Simulation summary

Ge(100)-(2×1), with one SH and one H on each dimer, and every SH on the same side of the row, etch step (*Ge)2(*GeH)Ge(SH) + HF(g) → (*Ge)2(*GeH)GeF + H2S(g) (HF replacing SH), at the Ge that starts bonded to S at 2.27, Ge at 2.45, Ge at 2.46 and Ge at 2.51 Å, whose 2.27 Å bond breaks, 1.28 nm² cell by HSE06-D3(BJ)//r²SCAN+rVV10 with a CCSD(T) cluster correction (remark: r2SCAN+rVV10 missed its lab check on barriers) → activation barrier (from the adsorbed state) 1.47 eV, transition-state energy (relative to the separated reactants) 1.11 eV, reverse barrier (from the adsorbed products) 1.13 eV
non-crystalline SiCN hydrogenated to 21 at.% H (cell formula Si<sub>46</sub>N<sub>32</sub>C<sub>26</sub>H<sub>28</sub>), reaction Si-H + H2 → Si-H + H2 of one molecule with one Si-H bond, at one 1.47 Å Si–H bond selected for a low transition-state energy, attacked Si coordinated by 1 H, 2 N and 1 C, leaving H by 1 Si by r²SCAN on r²SCAN+rVV10 geometries (remark: not checked against measurements; the glass is a bond-switching model; this glass's gap and easiest reactions may be those of defects) → energy of the molecule beside the bond before it reacts (relative to the free gas and the empty glass) 0.98 eV
clean Ru(0001), C atom (in C3H9Si; bonded to 3 H and Si, and to Ru of the surface; one of 2 alike) of the adsorbed product of the step SiMe3(NMe2) → SiMe3* + NMe2*, adsorption density 0.99 nm⁻² by PBEsol ΔSCF on r²SCAN+rVV10 geometries (remark: its lab check passed, but had no case like this; the product may have lower forms) → core-level C 1s binding energy (from the Fermi level, calibrated to one measured line) 283.81 eV
the gas-phase reaction Hf(CH3O)(MeCp)2(CH3) + B(OH)(OSiH3)2 → Hf(OB(OSiH3)2)(CH3O)(MeCp)2 + CH4, second reactant: a molecular model of boron's hydroxyl; surface modeled: silica by transition-state theory with Eckart tunneling on PBE0-D3(BJ)//ωB97X-D3(BJ) (remark: not checked against measurements; another of the model's groups binds in the highest saddle, which may lie too low) → log10 of the rate constant in cm³ molecule⁻¹ s⁻¹ (100 °C, high-pressure limit) -20.3, log10 of the rate constant in cm³ molecule⁻¹ s⁻¹ (200 °C, high-pressure limit) -19.9, log10 of the rate constant in cm³ molecule⁻¹ s⁻¹ (300 °C, high-pressure limit) -19.6, log10 of the rate constant in cm³ molecule⁻¹ s⁻¹ (400 °C, high-pressure limit) -19.4
CuAu-I Ga<sub>0.5</sub>Al<sub>0.5</sub>As, Nb on the Ga site, ordered alloy, at the chemical-potential limit that minimizes the defect formation energy, μ_Nb = -1.35 eV and μ_Ga = -0.67 eV referenced to the elements by r²SCAN with HSE06 band edges (remark: not checked against measurements) → formation energy with Fermi level at valence band top (charge +2) 1.75 eV, formation energy with Fermi level at valence band top (charge +1) 1.84 eV, formation energy with Fermi level at valence band top (charge 0) 2.41 eV, formation energy with Fermi level at valence band top (charge -2) 6.51 eV, formation energy with Fermi level in mid gap 2.41 eV
Ir(CF<sub>3</sub>C(O)CC(CF<sub>3</sub>)O)(CO)<sub>2</sub>* → Ir(CO)<sub>2</sub>* + CF<sub>3</sub>C(O)CC(CF<sub>3</sub>)O* on Ir(100) by harmonic transition-state theory on r²SCAN+rVV10//rev-vdW-DF2 (remark: the same calculation in rev-vdW-DF2 missed its lab check on barriers) → log10 of the forward rate constant in s⁻¹ (200 °C) 10.9, log10 of the forward rate constant in s⁻¹ (300 °C) 11.2, log10 of the forward rate constant in s⁻¹ (400 °C) 11.5, log10 of the backward rate constant in s⁻¹ (300 °C, per site at unit coverages) 4.7
a bilayer of WSSe (Se-W-S from the bottom) on WSSe (S-W-Se from the bottom) in AbA AbA stacking, at -2% biaxial strain, sites lettered from the bottom, anions in capitals by r²SCAN+rVV10 (remark: not checked against measurements) → energy relative to AbA BcB stacking 58.29 meV per unit cell, interlayer spacing between the facing atomic planes 3.870 Å
(101)-oriented alpha-cristobalite SiO<sub>2</sub> with 4.9 Q3 Si-OH surface sites per nm², band of the wag of CH2 bonded to C and Zn (mixed with the rock of CH3 bonded to C; one mode per cell) at the reacting site after the step O-SiMe3* + ZnEt2 → O-ZnEt* + SiMe3Et (earlier: SiMe3(NMe2) binds at O-H and loses NMe2 as HNMe2), 1.6 nm² per periodic cell by r²SCAN+rVV10 (remark: not checked against measurements; the product may have lower forms) → infrared intensity (per cell, field normal to the surface) 0.1 km/mol
amorphous Si4O5N2, reaction Si-O + HBr → Si-Br + H-O of one molecule with one Si-O bond, at one 1.66 Å bond picked as typical, with the attacked Si bonded to 3 O and 1 N, and the leaving O to 2 Si at an angle of 93° to the bond by PBE0-D3(BJ) on r²SCAN+rVV10 geometries (remark: not checked against measurements; a learned potential made the glass) → energy of the molecule beside the bond before it reacts (relative to the free gas and the empty glass) 1.30 eV
defect complex of N_O and H near the interface of amorphous Al<sub>2</sub>O<sub>3</sub> on amorphous InGa<sub>3</sub>Zn<sub>2</sub>O<sub>8</sub>, 0.2 Å from interface 1 on the amorphous InGa<sub>3</sub>Zn<sub>2</sub>O<sub>8</sub> side by HISS (remark: one site in one model; a nearby site is lower; a lower state of another sort isn't counted; includes a wider rearrangement of the stack; an unsure charge correction; the passivant doesn't stay bonded at the defect; not checked against measurements) → binding energy (positive if bound) relative to a free H atom (charge +5 before and after) 4.41 eV
Si, Pt–C complex (Pt<sub>Si</sub>–C<sub>i</sub>), overall spin moment 0 μB when the defect charge is 0, 1 μB when it is -1, metastable arrangement when it is 0 by DFT (r2SCAN) (remark: the same atoms are lower as another defect; a lower electronic state was found; such values missed their lab check) → relaxation energy (charge 0, from the geometry of charge -1) 0.25 eV, Huang Rhys factor (charge 0, from the geometry of charge -1) 13, effective phonon energy (charge 0, along the 0/-1 configuration coordinate) 20 meV, relaxation energy (charge -1, from the geometry of charge 0) 0.22 eV, Huang Rhys factor (charge -1, from the geometry of charge 0) 10, effective phonon energy (charge -1, along the 0/-1 configuration coordinate) 21 meV
borophosphosilicate glass (BPSG) with 3 B and 2 P atoms per 14 Si atoms (Si<sub>28</sub>B<sub>6</sub>P<sub>4</sub>O<sub>75</sub> cell), reaction B-O + HBr → B-Br + H-O of one molecule with one B-O bond, for one 1.36 Å bond taken as typical, with O (linking 1 B and 1 Si at 137°) displaced from the attacked B (3-fold coordinated by O) by r²SCAN+rVV10 (remark: the glass is a bond-switching model; the attacked bond doesn't fully break) → zero-point correction to the transition-state energy (relative to the free gas and the empty glass) 0.00 eV, zero-point correction to the reaction energy (from the free gas and the empty glass) 0.12 eV
cubic HfC (space group #225), migration of the Mo interstitial by optB86b-vdW on r²SCAN geometries (remark: not checked against measurements) → migration barrier (in all three dimensions) 0.69 eV, solution energy at the highest saddle (against bulk Mo) 10.53 eV
reaction Al(CH3CH(CH2)CH3)3(g) + 1/2 [CoCl2]2(g) → Co(s) + Al(CH3CH(CH2)CH3)Cl2(g) + 2 CH3C(CH2)CH3(g) + H2(g) by RPBE//rev-vdW-DF2 (remark: this method missed its lab check, putting depositions too far uphill) → electronic reaction energy -1.65 eV, reaction free energy with each gas at 1 bar (200 °C) -3.61 eV, reaction free energy with each gas at 1 bar (300 °C) -3.96 eV, reaction free energy with each gas at 1 bar (400 °C) -4.31 eV
SiH<sub>2</sub>Cl<sub>2</sub> adsorbed on Si-terminated IrSi(011) (axes b < a < c) precovered with 5.1 F per nm², slab cell with a surface area of 1.57 nm² by r²SCAN+rVV10//rev-vdW-DF2 (remark: the same calculation in rev-vdW-DF2 missed its lab check on clean surfaces; it may split as it lands) → adsorption energy (negative if bound) -0.70 eV
α-Al<sub>2</sub>O<sub>3</sub>, Ca–La complex (Ca<sub>Al</sub>–La<sub>Al</sub>), charge 0, spin 1/2, about C1 symmetry, nucleus: Ca with 6 O at 2.03 to 2.47 Å, part of the defect, 2.47 Å from the atom with the most spin by DD-PBE0 on HSE06 geometries (remark: the isotropic part lacks core polarization) → isotropic ⁴³Ca hyperfine coupling a 4.65 MHz, axial ⁴³Ca hyperfine coupling b (A∥ = a + 2b) -0.20 MHz
α-Ga2O3 (R-3c) with F on 4.17% of the O sites (2.6×10²¹ cm⁻³), periodic array of neutral dopants, at the undoped r2SCAN lattice, no spin-orbit coupling by TASK on r²SCAN geometries (remark: not checked against measurements) → Fermi level above the conduction band edge (undoped host with as many electrons in rigid bands) 1.726 eV, density of states at the Fermi level (undoped host with as many electrons in rigid bands) 3.1e+21 per eV per cm³
baddeleyite-type HfO<sub>2</sub>, Sn–W complex (Sn<sub>Hf</sub>–W<sub>Hf</sub>), charge 0, spin 1, about C1 symmetry, nucleus: Hf with 7 O at 2.04 to 2.25 Å, 3.41 Å from the atom with the most spin by hybrid DFT (HSE06) (remark: hardly checked against measurements for such a metal; the isotropic part lacks core polarization) → isotropic ¹⁷⁷Hf hyperfine coupling a 5.84 MHz, axial ¹⁷⁷Hf hyperfine coupling b (A∥ = a + 2b) 0.21 MHz
bixbyite Sc<sub>2</sub>O<sub>3</sub>, O monovacancy, total magnetization (μB): 0 for q = +2, 1 for q = +1 by hybrid DFT (HSE06) (remark: such barriers missed their lab check, and real ones can be far lower) → Marcus capture barrier (electron capture at charge +2) 0.28 eV, classical capture barrier from the configuration-coordinate curves (hole capture at charge +1) 1.34 eV, Marcus capture barrier (hole capture at charge +1) 1.17 eV
bare Rh(111), band of the antisymmetric C-H stretch of CH3 bonded to Al (2 modes per cell) at the reacting site before the step Cl* + AlMe2* → AlMe2Cl (earlier: AlMe2Cl monomer dissociates at its bond to Cl), 1.0 nm² cell by DFT (PBEsol) (remark: such values missed their lab check in r2SCAN+rVV10) → harmonic wavenumber (intensity-weighted mean) 3046 cm-1
splitting of Hf(HBr)(NH)Br* into Hf(NH)Br* + HBr* on the mixed hafnium/nitrogen-terminated HfN(100) surface by harmonic transition-state theory on optB88-vdW//rev-vdW-DF2 (remark: the same calculation in rev-vdW-DF2 missed its lab check on barriers; freeing the products takes more than this barrier; a reactant or product has no intact minimum; further bonds break past the saddle) → log10 of the forward rate constant in s⁻¹ (200 °C) 10.9, log10 of the forward rate constant in s⁻¹ (300 °C) 11.1, log10 of the forward rate constant in s⁻¹ (400 °C) 11.3
HfSSe(S-Hf-Se)/GaSe in AbbA CaB stacking, HfSSe on top and its atoms listed from the bottom, site order bottom to top, uppercase = anion, coherently strained layers by DFT (LDA) (remark: not checked against measurements) → energy relative to AbbA BcA stacking 20.24 meV per unit cell, interlayer spacing between the facing atomic planes 3.064 Å, electrostatic potential step (vacuum above minus below) -35.3 mV, interlayer shear mode of rigid layers 9.6 cm-1, interlayer breathing mode of rigid layers 25.5 cm-1
o-Hf<sub>0.5</sub>Zr<sub>0.5</sub>O<sub>2</sub>(100)/a-SiO<sub>2</sub> heterostructure, O atom (bonded to 2 Zr at 2.12 to 2.29 Å and 2 Hf at 2.16 to 2.18 Å; 2.5 Å from the defect's centre; 5.2 Å into the orthorhombic Hf0.5Zr0.5O2 from the interface) at an O vacancy (charge 0; 4.5 Å into the orthorhombic Hf0.5Zr0.5O2 from the interface) in a stack by HSE06 ΔSCF (remark: atoms' shifts narrowly missed their lab check; one small model of the interface; the alloy is an ordered stand-in) → core-level O 1s binding-energy shift (relative to the same atom without the defect) 0.00 eV
SiH<sub>3</sub>CH<sub>3</sub>* dissociation to SiH<sub>2</sub>CH<sub>3</sub>* and H* on the Ni/Si-terminated NiSi(111) surface with 2.6 preadsorbed Si atoms per nm², slab cell with a surface area of 1.16 nm² by RPBE//rev-vdW-DF2 (remark: the reactant is unbound in this method, so this means little) → activation barrier from the adsorbed reactant 0.58 eV